Simulation summary

Nb4VIr5 intermetallic [P4/mmm, #123], (110) face, 4.0 Å thick layer | r2SCAN+SOC (remark: doubtful) | density of states within about 0.2 eV of the Fermi energy 1.110 states/eV per atom
Ge2SbTe4 [C2/m, #12], (110) face, 11.6 Å thick layer | r²SCAN | density of states within about 0.2 eV of the Fermi energy 0.278 states/eV per atom